First-principles data

In2BiP in P-4m2 by LDA → mixing enthalpy with respect to F-43m InP and F-43m InBi 76.03 meV per atom